amorphous InGaZnO₄, Zn atom (neighbours O at 1.91, 1.94 and 1.98 Å; H at 1.71 Å; nearest metal Zn at 2.87 Å; 1.71 Å from the defect) at interstitial H (charge -1; as H on metal; nearest metals Zn at 1.7 Å, In at 1.9 Å, Zn at 2.7 Å, In at 2.9 Å and Ga at 3.3 Å) / r2SCAN ΔSCF (remark: not checked against measurements; a learned potential made the glass; usually not the lowest form at this charge; includes a lasting rearrangement of the glass; without the cell's charged background, about 0.2 eV higher per unit of positive charge) / ΔEB(Zn 2p) with respect to the pristine-film Zn average: 0.15 eV
β-Si3N4(0001) with 6.0 OH and 6.0 NH per nm², etch step (*N)SiF3 + HF(g) → *NH + SiF4(g) (HF breaking the last Si-N back bond; once the site has reacted with 2 HF), 1.50 nm² cell / HSE06-D3(BJ)//r2SCAN+rVV10 (remark: not checked against measurements; the reference surface relaxed to a lower form; the surface is metastable, as it has a lower form) / pre-reaction adsorption energy (negative = favorable): -0.61 eV / energy of the separated products relative to the separated reactants: -0.67 eV / ΔE_rxn from isolated reactants to adsorbed products (before desorption): -0.94 eV / energy required to desorb the volatile reaction product: 0.26 eV